Simulation summary

Task: estimate the revPBE result for In3Al5P2As2Sb4 (Cm) (remark: doubtful: it includes the strain energy of another functional's geometry).
Answer: energy of mixing from In4PAsSb2 and Al4PAsSb2 in the Pm structure 24.81 meV/atom